According to transition-state theory on HSE06-D3(BJ)//r2SCAN+rVV10, the reaction [C5H13O2Si]* + Mo(cht)(CO)3 → [C5H13O2Si]Mo(cht)(CO)2* + CO (Mo(cht)(CO)3 = tricarbonyl(cycloheptatriene)molybdenum) at a full inhibitor layer of trimethoxy(propyl)silane (bound by Si(nPr)(OMe)3 + H* → SiC5H13O2* + CH4O; 2.8 per nm²) on OH-terminated amorphous SiO2 (4.1 OH nm⁻²) (1.45 nm² cell, gas at 10 Pa) (remark: not checked against measurements; an unconfirmed saddle; one patch of a glass that a learned potential made; the slab has a lower form; with estimated vibrations) has a log10(net TOF / s⁻¹) at 150 °C, without competing reactions of -17.6, a log10(net TOF / s⁻¹) at 250 °C, without competing reactions of -14.5 and a log10(net TOF / s⁻¹) at 350 °C, without competing reactions of -12.4. According to r2SCAN, an O atom (bonded to 3 Ga; 3.53 Å from the defect) at interstitial H (charge -1; as H on metal; nearest metals Ga at 1.6 Å, Ga at 2.0 Å, Ga at 2.7 Å, Ga at 2.8 Å and Ga at 3.2 Å) in am-Ga2O3 (remark: such values missed their lab check; a learned potential made the glass; usually not the lowest form at this charge) has a C_Q(¹⁷O) of 5.35 MHz and an electric field gradient asymmetry parameter of 0.56. At the r2SCAN level, a complex of an aluminum dopant on a hafnium site and the hydrogen interstitial (Al_Hf–H_i) in polar orthorhombic HfO2 (Pca21) (charge -2, C1 symmetry, local vibrational mode: the 3rd highest of 3) shows a wave number within the harmonic approximation of 1117 cm^-1, a harmonic vibrational frequency (96-site supercell, single k-point) of 1126 cm^-1, a harmonic frequency with the defect's H replaced by D of 827 cm^-1 and a ¹⁸O-labelled mode wavenumber in the harmonic approximation (label replacing one ¹⁶O at 2.27 Å from the H of the defect) of 1115 cm^-1. At the DD-PBE0 on HSE06 geometries level, a complex of a nitrogen dopant on an arsenic site and an arsenic vacancy (NAs–VAs) in GaAs (charge 0, spin 1/2, about C1 symmetry, nucleus: Ga with 1 N at 2.07 Å and 2 As at 2.56 Å, with the most spin) (remark: this charge is never the stable one) shows a N↑ − N↓ in the atom's Voronoi cell of 0.370 electrons. At the LC-ωPBE-D3(BJ)/SMD//B3LYP-D4 level, the aqueous cleavage of the In-O bond of In(OH)2(H2O)-OSn(OH)3 (a cluster model of an oxide of In, Ga, Zn or Sn, such as IGZO or ITO) by HF2⁻ (3 further explicit waters, etchant at 1 mol/L, a path on which the metal first binds the new group) (remark: this method missed its lab check; in ωB97M-V/SMD it lies below a neighboring minimum, so is no barrier from that side; includes the metal's uptake of water; the metal may hold too few waters; forms with a further bridge, which can be much lower, were left out) shows a ΔG(TS3, In–O cleavage) vs. separated reactants at 25 °C of -68.0 kJ/mol. According to r2SCAN+rVV10, Si(100)-(2×1), with one H on each dimer atom, after replacing 3.4 H per nm² by I (1.18 nm² cell) (remark: this method missed its lab check on level shifts) has a shift of the vacuum level from the unmodified surface, relative to the potential deep in the slab of 0.52 eV. According to r2SCAN, Cd diffusion along the Σ5 (210)[001] symmetric tilt grain boundary in fcc Cu (remark: this method missed its lab check; may depend on the cell's width) has a migration activation energy Em of interstitial(cy) Cd parallel to [001] of 1.29 eV and a migration activation energy Em of interstitial(cy) Cd parallel to [1-20] of 1.29 eV. According to r2SCAN, an O atom (bonded to 3 In and 1 Ga; 3.11 Å from the defect) at interstitial H (charge +1; as a hydroxyl; nearest metals In at 2.4 Å, In at 2.6 Å, Ga at 2.9 Å, In at 3.0 Å and Ga at 3.1 Å) in am-InGaZnO4 (remark: not checked against measurements; a learned potential made the glass; without the cell's charged background, about 0.2 eV higher per unit of positive charge; with the core hole its sign may differ) has an initial-state contribution to the O 1s binding energy shift from the average over O atoms in the defect-free film of 0.26 eV and an O 1s BE shift (initial state only, same atom, defective minus pristine) of 0.01 eV. According to PBEsol, the (21-33) twin boundary in TaN of WC structure type (remark: not checked against measurements; a lower structure may exist) has an interfacial energy of the grain boundary of 3.261 J/m^2. According to harmonic transition-state theory on rev-vdW-DF2, Ir(CO)2* dissociation into Ir(CO)* and CO* on Ir(211) (remark: this method missed its lab check on barriers) has a log10 of the rate constant of the forward reaction in s⁻¹ at 200 °C of 12.1, a log10 of the rate constant of the forward reaction in s⁻¹ at 300 °C of 12.2, a log10 of the rate constant of the forward reaction in s⁻¹ at 400 °C of 12.3 and a log10 of the reverse rate constant in s⁻¹ at 300 °C, per site at unit coverages of 8.9. At the PBEsol level, TiO2:Al,Mo (rutile, 2 Al_Ti + 1 Mo_Ti in 8 f.u.) (lowest arrangement found, stress-free, space group Imm2, the ideal rutile cell's axes a ≤ b) (remark: the same calculation in PBEsol on the r2SCAN+rVV10 structure missed its lab check) shows an ε∞ along a of 6.02, a relative permittivity at optical frequencies for E ∥ b of 6.02 and an ε∞ along c of 6.87. According to ωB97M-V//ωB97X-D3(BJ), the gas-phase silylation Ru(EtCp)2 + SiH4 → Ru(EtCp)(SiH3) + EtCpH (EtCpH: 1-ethylcyclopentadiene) (remark: not checked against measurements) has a ΔHTS (298 K, singlet, step 1 of 2, vs. separated reactants) of 147.3 kJ/mol.